Computed values

* triclinic C16H14N2O3S (P-1): r²SCAN+rVV10 average electron effective mass 5.20 m₀